Computed values

With rev-vdW-DF2, we obtain for O3 adsorbed on Rh(211) precovered with 1.7 hfac per nm² (1.78 nm² cell, hfac: hexafluoroacetylacetonate) (remark: this method missed its lab check on clean surfaces; it may split as it lands; the layer has a lower arrangement that the search missed; the search may have missed a lower arrangement of the layer) an E_ad (negative = bound) of -3.02 eV.